Calculated properties

1. water-induced splitting of the Si–N linkage of Si(NH2)3-NH2 (a molecular model of silicon nitride) in aqueous media, 2 further explicit waters, in pure water, associative path: LC-ωPBE-D3(BJ)/SMD//B3LYP-D4 (remark: this method missed its lab check) Gibbs free energy of association of the separated reactants into the reactant complex at 25 °C 15.1 kJ/mol, G_rel of the 1st TS (forming Si–O bond, 25 °C, zero at separated reactants) 79.9 kJ/mol, G_rel of the intermediate (adduct, 25 °C, separated reactants as reference) -4.9 kJ/mol, Gibbs energy of the Si–N cleavage transition state (TS2) at 25 °C measured from the reactants at infinite separation 0.8 kJ/mol, G(product complex) − G(separated reactants) at 25 °C -46.1 kJ/mol
2. the aqueous cleavage of the Si-Cl bond of Si(SiH3)3-Cl (a cluster model of silicon after a halogen's etch) by acid hydrolysis with H3O⁺, 1 further explicit water, etchant at 1 mol/L, direct path with no adduct: ωB97M-V/SMD//B3LYP-D4 (remark: this method missed its lab check; a structure keeps a stray imaginary mode; with so few waters the separated reactants lie too high, so the etchant seems too reactive) electronic energy ΔE of the product complex referenced to the free reactants 33.2 kJ/mol
3. amorphous In-Ga-O with In:Ga = 1:2, O atom (bonded to 2 In and 1 Ga at 1.90 to 2.10 Å), defect-free, quenched sample 5: r²SCAN (remark: such values missed their lab check; a learned potential made the glass) NQCC C_Q for ¹⁷O 2.18 MHz, η (EFG) 0.87
4. InGaZnO4 quenched into the amorphous state at 3 K ps⁻¹, O atom (neighbours Zn at 1.97 Å (which has 4 O), In at 2.15 Å (5 O), In at 2.18 Å (3 O), Zn at 2.27 Å (5 O); 3.51 Å from the defect) at an O vacancy holding one H (charge -1; as H on metal; the missing O was bonded to 1 In, 1 Ga and 1 Zn; nearest metals Ga at 1.6 Å, In at 1.9 Å, Zn at 1.9 Å, Ga at 3.2 Å and In at 3.5 Å): HSE06 ΔSCF on r2SCAN geometries (remark: not checked against measurements; a learned potential made the glass; metals trap two of the electrons, and in HSE06 such forms are almost never as stable as charge +1; includes a lasting rearrangement of the glass; without the cell's charged background, about 0.2 eV higher per unit of positive charge) EB(O 1s) − ⟨EB(O 1s, defect-free film)⟩ -0.54 eV
5. an intermediate of the gas-phase reaction HfCl4 + Si(OH)3(Si(OH)3) → Hf(Si(OH)3)Cl3 + SiCl(OH)3, singlet, whose only reacting bonds are the old Si-Si and the new Si-Cl, off the path; second reactant: a molecular model of an oxygen vacancy, which is an Si-Si bond; surface modeled: silica: PW6B95-D3(BJ)//ωB97X-D3(BJ) (remark: not checked against measurements) enthalpy change from the free reactants at 298 K -104.3 kJ/mol
6. amorphous Ga-Zn-O with Ga:Zn = 5:1, O atom (neighbours Ga at 1.86 Å (which has 4 O), Ga at 1.89 Å (4 O), Ga at 1.98 Å (4 O); 1.81 Å from the defect) at an O vacancy (charge +2; the missing O was bonded to 3 Ga; nearest metals Ga at 1.8 Å, Ga at 2.4 Å, Ga at 2.6 Å, Ga at 2.9 Å and Ga at 3.3 Å), 1 eV broadening, energy scale calibrated to ZnO's measured peak: LAK with a full core hole on r2SCAN geometries (remark: not checked against measurements; a learned potential made the glass; includes a lasting rearrangement of the glass) O K-edge XANES peak height (absolute cross section, peak 1 of 2) 1.25 Mb, O K-edge absorption cross section at the 2nd of 2 peaks 0.43 Mb
7. Cl-doped cubic SrTiO3 (Pm-3m) with 1.23% of the O sites substituted (6.2×10²⁰ cm⁻³), periodic array of neutral dopants, at the undoped r2SCAN lattice, no spin-orbit coupling: TASK on r2SCAN geometries (remark: the same calculation in HSE06 missed its lab check; forms that distort the whole host were lower) electron effective mass from the plasma frequency (undoped host, rigid bands, same n) 0.748 m_0, unscreened intraband plasma energy ħω_p of the dopant-free host with the Fermi level rigidly shifted to the same electron density 1.07 eV
8. the reaction H2* → 2 H* on Ru/Si-terminated CsCl-type RuSi(110) precovered with 8.2 Cl per nm², 0.97 nm² cell: harmonic transition-state theory on r2SCAN+rVV10//rev-vdW-DF2 (remark: the same calculation in rev-vdW-DF2 missed its lab check on clean surfaces' barriers; the layer rearranges into a higher form than its reference, and a lower one may exist; the layer has a lower arrangement that the search missed; the surface itself rearranges; the search may have missed a lower arrangement of the layer) log₁₀ of the forward rate constant kf (s⁻¹) at 200 °C 6.1, log₁₀ of the forward rate constant kf (s⁻¹) at 300 °C 7.2, log₁₀ of the forward rate constant kf (s⁻¹) at 400 °C 8.1
9. reaction Cu(P(CH3)3)(acac)* → Cu(CH3C(O)CHC(CH2)O)(P(CH3)3)* + H* on Cu(111), acac: acetylacetonate: harmonic transition-state theory on RPBE//rev-vdW-DF2 log₁₀(k_−1/s⁻¹), reverse step, per site with θ = 1 for each reacting adsorbate, T = 300 °C 7.2, log10 of the reactive sticking coefficient at 300 °C -19.5
10. near-interface Ge vacancy in HfO2/Ge(001), 4.7 Å into the Ge from interface 1, the upper (001) face of Ge against HfO2, at a site bonded to 4 Ge: HISS (remark: one site in one model; not converged with the cell's size; the same calculation in HSE06 missed its lab check) Et − Ev (0/-1), Ge 0.29 eV, Et − Ev (-1/-2), Ge 0.40 eV, Et − Ev (-2/-3), Ge 0.93 eV
11. gaseous ZrCl4(py), name: tetrachloro(pyridine)zirconium: G0W0@ωB97X-D3(BJ)//ωB97X-D3(BJ) (remark: not checked against measurements) vertical ionization energy from occupied level 25 (counted from the HOMO, degenerate levels as one) 30.3 eV, vertical ionization energy from occupied level 26 (counted from the HOMO, degenerate levels as one) 38.3 eV
12. monoclinic ZrO2 (P21/c), Cl on O's site next to Sc on Zr's site, charge +1, spin 1/2, on the O site with 3 Zr at a mean 2.09 Å, about C1 symmetry, nucleus: Zr with 7 O at 2.06 to 2.26 Å, 2.26 Å from the atom with the most spin: HSE (remark: this charge is never the stable one) quadrupolar coupling constant of ⁹¹Zr -28.1 MHz, quadrupole asymmetry parameter 0.44, Voronoi spin population of the atom -0.007 electrons, s-projected spin magnetization within the atom's PAW sphere -0.002 electrons, l = 1 component of the spin population in the atom's PAW sphere -0.001 electrons, d-projected spin magnetization within the atom's PAW sphere -0.006 electrons
13. ZrHfO4 (Pc, No. 7), substitutional Sr impurity at the Hf site complexed with a substitutional N impurity at the O site, polar orthorhombic phase, Hf and Zr in alternate (001) planes, charge 0, spin 1/2, on the O site with 2 Hf and 1 Zr at a mean 2.11 Å, about C1 symmetry, nucleus: Hf with 7 O at 1.99 to 2.64 Å and 1 N at 2.17 Å, 2.17 Å from the atom with the most spin: HSE (remark: the isotropic part lacks core polarization) ¹⁷⁷Hf principal hyperfine coupling constant (smallest in magnitude) -13.4 MHz, ¹⁷⁷Hf HFC principal value Aii (second largest in magnitude) -15.5 MHz, ¹⁷⁷Hf principal hyperfine coupling constant (largest in magnitude) -16.7 MHz
14. carbon on the oxygen site with added hydrogen near the interface of a-Al2O3 on a-InGa3Zn2O8, 1.8 Å into the amorphous InGa3Zn2O8 from interface 1: HISS (remark: one site in one model; includes a wider rearrangement of the stack; an unsure charge correction; its depth differs with its charge; not checked against measurements) E_bind of H (isolated-atom reference, positive = stable against loss of the atom), EF at the amorphous InGa3Zn2O8 CBM 2.38 eV
15. H elimination from AlH3(N(CH3)3)* on Mo(110) precovered by 5.3 I/nm², yielding AlH2(N(CH3)3)* + H*, 1.12 nm² cell: harmonic transition-state theory on r2SCAN+rVV10//rev-vdW-DF2 (remark: the same calculation in rev-vdW-DF2 missed its lab check on clean surfaces' barriers; may be too fast, as any rise to the separated fragments isn't counted) log10 of the reactive sticking probability at 300 °C, assuming no blocking by the layer 0.0
16. diamond (C), H interstitial complexed with a Mg substitutional, net spin 2 μB at charge +1 and 1 μB at charge 0: HSE (remark: such energies were too low in their lab check) Eem^vert (e⁻ capture, initial q = +1) 3.95 eV, vertical optical transition energy for electron ionization at q = 0 4.30 eV, photon energy of vertical emission on hole capture at charge 0, if radiative 0.99 eV, E_abs for hole photoemission to the valence band from q = +1 (vertical) 1.35 eV
17. 3.0×10²¹ cm⁻³ Tl-doped SiC (polytype 4H, P63mc, C-site dopant fraction 6.25%), periodic array of neutral dopants, site beside 4 Si (hexagonal), at the undoped r2SCAN lattice, site symmetry 3m, no spin-orbit coupling: HSE06 on r2SCAN geometries (remark: not checked against measurements; the structure may be peculiar to so small a cell; another form is close in energy, and other methods may prefer it) computed centroid of the Tl p-derived gap state above the VBM 1.97 eV, computed bottom of the Tl p in-gap level, above E_VBM 1.87 eV, computed upper edge of the Tl-p gap band vs. VBM 2.03 eV, occupancy of the Tl p level in the band gap 100 %, share on Tl of the Tl p level in the gap 32 %
18. ligand-exchange reaction VCl4 + Al(N(CH3)2)3 → V(N(CH3)2)Cl3 + Al(N(CH3)2)2Cl in the gas phase: ωB97X-D3(BJ) molar reaction entropy ΔrS at T = 298 K and p = 1 bar 36.6 J/(mol K), ΣZPE(products) − ΣZPE(reactants) 1.0 kJ/mol
19. N on O's site with added H near the interface of amorphous Al2O3 on β-Ga2O3(-201), 1.1 Å into the β-Ga2O3 from interface 1: HSE (remark: one site in one model; the passivant doesn't stay bonded at the defect; its depth differs with its charge; not checked against measurements) binding energy of H relative to a free H atom (positive if bound), charge state +1 before and after binding 3.74 eV
20. Ge4Se3S (P-1, No. 2), substitutional O impurity at the S site, an ordered alloy: r2SCAN+rVV10 QTAIM charge of the O atom with the defect in the 0 charge state -1.26 e
21. Mo segregated to the coincidence interface between Ru(0001) and N-terminated wurtzite AlN(000-1), one solute atom per 0.76 nm², matched at 4:3 surface cells, rotated by 30°, AlN strained by 0.5% and 0.5%: GGA-PBEsol (remark: not checked against measurements; an idealized interface, with no sites tried inside the AlN) solute segregation energy to the lowest-energy site from a substitutional site in bulk Ru (negative if bound) -0.75 eV
22. Rh2Si (Pnma, No. 62), Co2Si-type structure, axes b < a < c, in shear on (101) along [010], other stresses relaxed: r²SCAN strain normal to the shear plane at 1.4% shear strain 0.0 %, strain normal to the shear plane at 3.5% shear strain 0.2 %, strain normal to the shear plane at 7% shear strain 0.6 %, strain normal to the shear plane at 10.5% shear strain 1.6 %, strain normal to the shear plane at 12.2% shear strain 2.2 %, strain normal to the shear plane at 14% shear strain 2.9 %
23. rearranged form of amorphous HfO2 with F, recoil ejection of HfF from the surface, kick along the outward normal to the group HfF as a whole with ligands that it shared with its neighbours, which has 4 Hf-O, 2 Hf-F and 1 F-Hf bonds to the surface and whose Hf lies 3.49 Å below the highest atom, 1.19 nm² cell at 0 K, one trajectory after a recoil of 26.12 eV, the departing fragment being the kicked atoms with any ligands that hung on them, less any that have broken away: r2SCAN molecular dynamics (remark: a learned potential made the glass) force pulling the departing fragment back at t = 97.76 fs 0.85 eV/Å, force pulling the departing fragment back at t = 117.91 fs 0.45 eV/Å, force pulling the departing fragment back at t = 138.57 fs 0.78 eV/Å, force pulling the departing fragment back at t = 159.58 fs 0.24 eV/Å, force pulling the departing fragment back at t = 180.8 fs 2.37 eV/Å, force pulling the departing fragment back at t = 204.5 fs 1.40 eV/Å
24. the reaction MoCp2* → Mo(cyclo[CCHCHCHCH])(Cp)* + H* on Si-terminated Mo5Si3(110): RPBE//rev-vdW-DF2 ETS − EIS, with the adsorbed reactant as initial state 0.29 eV
25. CH2 adsorbed on a (111) rhodium surface already carrying 1.9 ethylcyclopentadienyl ligands per square nanometer, 1.57 nm² cell: RPBE//rev-vdW-DF2 (remark: the same calculation in rev-vdW-DF2 missed its lab check on clean surfaces; the clean surface's cell may differ in width) adsorption energy penalty vs. the clean surface (positive = weaker binding) -0.13 eV
26. elementary step SiF2CH3* → SiFCH3* + F* at the Si/Ti-terminated (0001) surface of Ti5Si3: rev-vdW-DF2 (remark: not checked against measurements; the program warned about an electronic state) ΔE of reaction with adsorbates at infinite separation -0.80 eV
27. a free-standing (0001) film of 7 cation layers cut from wurtzite (P63mc) ZnO, 2×2 cell, with 2 × (OH⁻ added on the positive face and H⁺ added on the negative face), doped with 1 In for Zn and 1 N for O per 36 Å² cell, dopants in the outermost cation layer at the polarization's positive face: r2SCAN on r2SCAN+rVV10 geometries (remark: the same calculation in r2SCAN+rVV10 missed its lab check) In segregation energy relative to the film center, negative when favorable -1.096 eV per In
28. SiH3Cl(a) → SiH3(a) + Cl(a) on Si-terminated Mo3Si(110) predosed to a coverage of 17.0 O atoms/nm², 1.35 nm² cell: rev-vdW-DF2 (remark: this method missed its lab check on clean surfaces' barriers; the layer has a lower arrangement that the search missed; the barrier may be too high, as the path starts above the reactants' lowest state; the surface itself rearranges; counts from the reactant's rearranged layer; the top may be too high, as its layer is in a higher form than the reactant's; the search may have missed a lower arrangement of the layer; may include a further rebuilding of the surface; it binds differently on the clean surface) ΔETS relative to the clean surface (gas-phase reference for both) 3.85 eV
29. amorphous In-Ga-O with In:Ga = 2:1, O atom (bonded to 3 In and 1 Ga; 2.86 Å from the defect) at an O vacancy (charge 0; the missing O was bonded to 2 In and 2 Ga; nearest metals Ga at 1.6 Å, In at 2.1 Å, Ga at 2.2 Å, In at 2.4 Å and Ga at 3.4 Å): r²SCAN (remark: not checked against measurements; a learned potential made the glass; the structure isn't a minimum in HSE06; with the core hole its sign may differ) initial-state O 1s binding energy relative to the average for oxygen in the defect-free film 0.38 eV, initial-state ΔBE(O 1s) vs. the same atom without the defect 0.06 eV
30. β-Si3N4, Ir interstitial, charge -3, atom: Si with 4 N at 1.81 to 1.91 Å and 1 Ir at 2.40 Å, 2.4 Å from the defect: HSE06 ΔSCF on r2SCAN geometries (remark: such values missed their lab check; the frozen core may make Si's shifts 10 to 20% too large) Si 2p core-level shift (CLS) referenced to the ideal bulk crystal -2.17 eV
31. cubic SrTiO3 (Pm-3m) with Zr on 6.25% of the Ti sites (1.0×10²¹ cm⁻³), periodic array of neutral dopants, at the undoped r2SCAN lattice, no spin-orbit coupling: HSE06 on r2SCAN geometries (remark: not checked against measurements; forms that distort the whole host were lower) ΔEC on doping, lowest sublevel of the split edge 0.045 eV, spectral weight of the lowest level of the split conduction band edge 90 %, shift with doping of the next-to-lowest level of the split conduction band minimum (CBM) 0.290 eV, spectral weight of the second-lowest CBM-derived level 9 %
32. tetragonal GeO2, substitutional Tc impurity at the Ge site, net spin 2 μB at charge +1 and 3 μB at charge 0: DD-r2SCAN ΔQ (+1/0) 1.07 amu^½ Å, largest shift in atomic position between the relaxed +1 and 0 charge states 0.08 Å